DFT results

With PET-OMat-S (machine-learned potential), we obtain for As4 Mo2 Ta1 W1 (space group Amm2) a G_VRH of 108.7 GPa, a polycrystalline Young's modulus (Hill) of 272.3 GPa, a Poisson's ratio from the Hill-averaged bulk and shear moduli of 0.253, a longitudinal wave speed cL in a polycrystal of 5.553 km/s, a polycrystalline shear wave velocity of 3.194 km/s and an elastic Debye temperature θD of 413.3 K.
With r²SCAN, we obtain for C6 Sr1 (space group R-3m) an atomic volume of 11.4 Å³ per atom.
With r²SCAN, we obtain for CdZn2S3 (space group I-4m2) (+0.75% biaxial strain in the (001) plane) an electron effective mass of 0.18 m0.
Calculations on Ba3 Ga2 O6 (space group I4/mmm) with PBEsol yield a compression modulus of 107 GPa.
Calculations on InAl7N5AsP2 (space group Pm) (-1% uniaxial strain along [010]) with r²SCAN yield a lattice parameter along the a axis of 6.026 Å, a lattice parameter b of 3.417 Å, a cell parameter along the c axis of 11.22 Å, a crystallographic density Dx of 3.671 g/cc, an average nearest-neighbor distance ⟨dNN⟩ of 2.013 Å and a minimum first-shell distance around P of 2.229 Å.
With LDA, we obtain for Lu4 S4 Se1 Te1 (space group C2/m) (remark: doubtful: it includes the strain energy of another functional's geometry) a formation energy from the elements of -1.91 eV per atom.
With HSE06, we obtain for SrCa2NAs (space group P4/mmm) a crystallographic density Dx of 3.688 g/cc, an average nearest-neighbor distance ⟨dNN⟩ of 2.615 Å, a lattice parameter along the a axis of 4.776 Å, a cell parameter along the c axis of 5.068 Å and a mean As-site bond distance (CN = 12) of 3.447 Å.
With r²SCAN, we obtain for Ba2 Ge4 Ni2 Sb1 Sn1 (space group Amm2) (keeping the Ba2Pt2SnSbGe4 lattice) an electronic density of states near the Fermi level (within about 0.2 eV) of 0.386 states/eV per atom.
With r²SCAN, we obtain for Cu1 La1 Mg1 P2 (space group P3m1) (under biaxial strain of -0.8% in the (11-20) plane) an atomic volume of 20.4 Å³ per atom.
With r²SCAN, we obtain for PtPdCuSn (space group I-4m2) a lowest zone-center optical phonon frequency (negative if imaginary) of 77.18 cm⁻¹, a phonon resistivity ρph perpendicular to c at room temperature of 10.38 μΩ cm, a phonon-limited resistivity along the c axis at room temperature of 5.492 μΩ cm, a dimensionless electron–phonon coupling λel-ph of 0.318 and an electronic MFP λe (T = 300 K) of 15.55 nm.
With r²SCAN, we obtain for Br2 F1 H1 Rb4 (space group P2/m) a static k value of 6.4.
Calculations on Mn1 Os1 Si4 (space group P4/mmm) with PBEsol (remark: without LO-TO splitting) yield a highest optical phonon frequency at Γ of 553 cm⁻¹.
With evGW@r2SCAN, we obtain for Sn2PtS4Se2 (space group C2/m) (+1% biaxial strain in the (100) plane, other dimensions held) a calculated bandgap of 1.52 eV.
Calculations on Hg1 S6 Te2 Zn7 (space group P3m1) (under biaxial strain of +1% in the (0001) plane) with r²SCAN (remark: doubtful) yield a lattice contribution to the c-axis thermal conductivity at room temperature of 1.665 W m⁻¹ K⁻¹.
Calculations on FeSi2 (space group Fm-3m) (+0.5% biaxial strain in the (111) plane) with r2SCAN-L yield an electronic density of states near the Fermi level (within about 0.2 eV) of 0.888 states/eV per atom, a mean Fermi speed of 4.008 10⁵ m/s, an energy difference ΔE with respect to the unstrained lattice of 0.349 meV atom⁻¹ and a mean biaxial stress (tension positive) of 0.975 GPa.
With HSE06, we obtain for Ca1 Cd1 K2 Sb2 (space group P-4m2) a calculated bandgap of 1.29 eV.